{"compound": "m-zirconium dioxide", "system": "gallium substituting for zirconium adjacent to titanium substituting for zirconium, charge 0, spin 1/2, about C1 symmetry, nucleus: Ti with 7 O at 1.85 to 2.48 Å, part of the defect, 1.96 Å from the atom with the most spin", "method": "PBEsol on HSE06 geometries", "remark": "transition-metal guests' couplings missed their lab check; a lower, rearranged state exists; the orbital term is left out, and may be large", "axial ⁴⁷Ti hyperfine coupling b (A∥ = a + 2b) [MHz]": 0.17}
{"compound": "rock-salt magnesium oxide", "system": "scandium substituting for magnesium adjacent to titanium substituting for magnesium, charge 0, spin 3/2, about C2v symmetry, nucleus: Ti with 6 O at 2.17 to 2.23 Å, part of the defect and with the most spin", "method": "PBEsol on HSE06 geometries", "remark": "transition-metal guests' couplings missed their lab check; the orbital term is left out, and may be large", "axial ⁴⁷Ti hyperfine coupling b (A∥ = a + 2b) [MHz]": -0.86}
{"compound": "w-aluminum nitride", "system": "oxygen substituting for nitrogen adjacent to titanium substituting for aluminum, charge 0, spin 1, about Cs symmetry, nucleus: Ti with 3 N at 2.06 to 2.14 Å and 1 O at 2.16 Å, part of the defect and with the most spin", "method": "r2SCAN on HSE06 geometries", "remark": "transition-metal guests' couplings missed their lab check; the orbital term is left out, and may be large; in a test radical the isotropic part was over 25% off the all-electron value", "axial ⁴⁷Ti hyperfine coupling b (A∥ = a + 2b) [MHz]": -2.45}
{"compound": "zircon-type hafnium silicate", "system": "silicon on the hafnium site adjacent to titanium substituting for hafnium, charge -1, spin 1/2, about Cs symmetry, nucleus: Ti with 7 O at 1.97 to 2.21 Å, part of the defect and with the most spin", "method": "DD-PBE0 on HSE06 geometries", "remark": "transition-metal guests' couplings missed their lab check; the orbital term is left out, and may be large", "axial ⁴⁷Ti hyperfine coupling b (A∥ = a + 2b) [MHz]": 16.7}
{"compound": "monoclinic hafnia", "space_group": "P2_1/c", "system": "tin substituting for hafnium adjacent to titanium substituting for hafnium, charge -1, spin 1/2, about C1 symmetry, nucleus: Ti with 7 O at 2.02 to 2.28 Å, part of the defect and with the most spin", "method": "PBEsol on HSE06 geometries", "remark": "transition-metal guests' couplings missed their lab check; the orbital term is left out, and may be large", "axial ⁴⁷Ti hyperfine coupling b (A∥ = a + 2b) [MHz]": -14.9}